Simulation summary

the In<sub>0.3125</sub>Ga<sub>0.6875</sub>As<sub>0.875</sub>Sb<sub>0.125</sub>/AlGaAs (18.75% Al) heterojunction (substrate: GaAs(001)) was studied in HSE06 + SOC, where its conduction band discontinuity ΔE<sub>c</sub> (positive if higher in Al<sub>0.1875</sub>Ga<sub>0.8125</sub>As) equals 0.398 eV, its valence band discontinuity ΔE<sub>v</sub> (positive if higher in In<sub>0.3125</sub>Ga<sub>0.6875</sub>As<sub>0.875</sub>Sb<sub>0.125</sub>) equals 0.453 eV, its calculated energy gap of In<sub>0.3125</sub>Ga<sub>0.6875</sub>As<sub>0.875</sub>Sb<sub>0.125</sub> equals 0.684 eV and its calculated energy gap of Al<sub>0.1875</sub>Ga<sub>0.8125</sub>As equals 1.53 eV.